aqueous cleavage of the In-O bond of In(OH)2(H2O)-OGa(OH)2(H2O) (a cluster model of an oxide of In, Ga, Zn or Sn, such as IGZO or ITO) by HCl, with 3 extra waters treated explicitly, 1 mol L⁻¹ preassembled etchant, metal first coordinates the incoming group by r²SCAN-D4/SMD//B3LYP-D4 (remark: this method missed its lab check; the metal has fewer neighbors than in many solids, so may react far more easily than its film; the metal may hold too few waters; ωB97M-V's barriers on metals are below measured ones; forms with a further bridge, which can be much lower, were left out) → Δ‡G at 25 °C (greatest increase from the reactants or any preceding local minimum) 38.3 kJ mol⁻¹, log10 of the Eyring rate constant per bond (s⁻¹) at 25 °C and 1 M preassociated etchant 6.1
aqueous Si(CH2SiH3)2F-CH2SiH3 + HF2⁻ reaction (Si-C bond broken, SiC or SiCO cluster model), with 3 extra water molecules treated explicitly, 1 mol L⁻¹ etchant, direct pathway involving no adduct by LC-ωPBE-D3(BJ)/SMD//B3LYP-D4 (remark: this method missed its lab check; B3LYP-D4 and ωB97M-V disagree, so the saddle may be misplaced) → Δ‡G at 25 °C (greatest increase from the reactants or any preceding local minimum) 164.6 kJ mol⁻¹, log10(k_Eyring/s⁻¹) per bond at 25 °C with 1 mol/L etchant -16.0
the aqueous cleavage of the Si-Ge bond of Si(GeH3)(OH)2-GeH3 (a cluster model of SiGe) by HCl, 3 further explicit waters, etchant at 1 mol/L, its parts already together, direct path with no adduct by ωB97M-V/C-PCM//B3LYP-D4 (remark: this method missed its lab check; ωB97M-V's barriers for Ge and SiGe are far above those from measured etch rates) → Δ‡G at 25 °C (greatest increase from the reactants or any preceding local minimum) 103.2 kJ mol⁻¹, log10 of the Eyring rate constant per bond (s⁻¹) at 25 °C and 1 M preassociated etchant -5.3
rupture of the Si–N linkage of Si(OH)3–N(SiH3)2 (a molecular model of silicon nitride) on reaction with the F⁻ ion in water, 3 added explicit waters, c(etchant) = 1 mol/L, associative path instead of the lowest path located by PBE0-D3(BJ)/SMD//B3LYP-D4 (remark: this method missed its lab check; ωB97M-V's Si-N barriers are far below those from measured etch rates) → Δ‡G at 25 °C (greatest increase from the reactants or any preceding local minimum) 82.0 kJ mol⁻¹
aqueous oxidation of the Si-H bond of Si(AsH2)(SiH3)(OH)-H (a cluster model of silicon with arsenic) by H2O2, microsolvated by 3 additional H2O, c(etchant) = 1 mol/L, oxidation in multiple steps by r²SCAN-D4/SMD//B3LYP-D4 (remark: this method missed its lab check) → Δ‡G at 25 °C (greatest increase from the reactants or any preceding local minimum) 69.3 kJ mol⁻¹, log10(k_Eyring/s⁻¹) per bond at 25 °C with 1 mol/L etchant 0.7
the aqueous oxidation of the Ge-Si bond of Ge(SiH3)3-SiH3 (a cluster model of SiGe) by HO2⁻, 3 further explicit waters, etchant at 1 mol/L, multistep oxidation by PBE0-D3(BJ)/SMD//B3LYP-D4 (remark: this method missed its lab check; the vibrations don't confirm a saddle; a lower path may exist; ωB97M-V's barriers for Ge and SiGe are far above those from measured etch rates) → Δ‡G at 25 °C (greatest increase from the reactants or any preceding local minimum) 37.6 kJ mol⁻¹, log10(k_Eyring/s⁻¹) per bond at 25 °C with 1 mol/L etchant 6.2
aqueous Si–Si oxidation with HO2⁻ as the oxidant at the SiF2-Si edge unit of a Si(100) cluster model (ten-atom Si cage, dangling bonds saturated with hydrogen), 3 additional explicit water molecules, 1 M etchant, stepwise oxidation, alternative to the lowest pathway found by r²SCAN-D4/SMD//B3LYP-D4 (remark: this method missed its lab check; rough, as a constrained structure stands in for a saddle) → Δ‡G at 25 °C (greatest increase from the reactants or any preceding local minimum) 34.1 kJ mol⁻¹
cleavage of the Y–O bond by aqueous F⁻ in the YF2(H2O)-OY(OH)2(H2O) cluster model of Y2O3, microsolvated by 3 extra waters, 1 mol/L etchant, metal binds the entering ligand first by LC-ωPBE-D3(BJ)/SMD//B3LYP-D4 (remark: this method missed its lab check; the metal has fewer neighbors than in many solids, so may react far more easily than its film; the metal may hold too few waters; ωB97M-V's barriers on metals are below measured ones; forms with a further bridge, which can be much lower, were left out) → Δ‡G at 25 °C (greatest increase from the reactants or any preceding local minimum) 43.5 kJ mol⁻¹, log10(k_Eyring/s⁻¹) per bond at 25 °C with 1 mol/L etchant 5.2
aqueous cleavage of the Si-O bond of Si(OH)-O at a corner of the cage Si4O6, whose other corners bear H (a cluster model of SiO2) by water, 3 additional explicit water molecules, pure water, associative mechanism by ωB97M-V/SMD//B3LYP-D4 (remark: this method missed its lab check) → Δ‡G at 25 °C (greatest increase from the reactants or any preceding local minimum) 62.5 kJ mol⁻¹, decadic logarithm of the Eyring–Polanyi rate per bond in s⁻¹ at 25 °C in neat water 1.8
Ge–O bond cleavage in GeH2(SiH3)-OH (a cluster model of SiGe) by HF together with H3O⁺ in aqueous solution, 3 more waters included explicitly, 1 mol dm⁻³ etchant with its components already associated, proceeds associatively by PBE0-D3(BJ)/SMD//B3LYP-D4 (remark: this method missed its lab check; rough, as its top isn't a saddle) → Δ‡G at 25 °C (greatest increase from the reactants or any preceding local minimum) 30.0 kJ mol⁻¹, log10 of the Eyring rate constant per bond (s⁻¹) at 25 °C and 1 M preassociated etchant 7.5
acid attack by aqueous H3O⁺ on the silicon nitride model cluster Si(OH)3-NH2 with hydrolysis of its Si–N bond, 2 additional explicit H₂O, etchant at 1 mol L⁻¹, associative reaction path by PBE0-D3(BJ)/SMD//B3LYP-D4 (remark: this method missed its lab check; ωB97M-V's Si-N barriers are far below those from measured etch rates) → Δ‡G at 25 °C (greatest increase from the reactants or any preceding local minimum) 30.2 kJ mol⁻¹, log10(k_Eyring/s⁻¹) per bond at 25 °C with 1 mol/L etchant 7.5
hydrolysis of the B–F bond in [BF3–F]⁻ by H2O in aqueous solution, 3 additional explicit water molecules, pure water, direct pathway without an adduct by DLPNO-CCSD(T)/CBS//B3LYP-D4 plus ωB97M-V/SMD solvation (remark: this method missed its lab check) → Δ‡G at 25 °C (greatest increase from the reactants or any preceding local minimum) 136.4 kJ mol⁻¹, decadic logarithm of the Eyring–Polanyi rate per bond in s⁻¹ at 25 °C in neat water -11.1